Computed values

ordered Cd0.75Hg0.25Te (Pm), under uniaxial strain of +3% in the [010] direction, other dimensions fixed / Stillinger-Weber (force field) / ΔE vs. the undeformed cell 6.197 meV per atom / uniaxial stress (tension positive) 1.935 GPa